[DFT-r2SCAN] wurtzite aluminium nitride, oxygen incorporated on the nitrogen sublattice paired with hafnium incorporated on the aluminum sublattice (ON–HfAl), charge -1, Cs symmetry: mean separation of the defect's oxygen atom from 2 neighbouring aluminum atoms = 1.784 angstrom, total magnetic moment (spin contribution) = 1 Bohr magnetons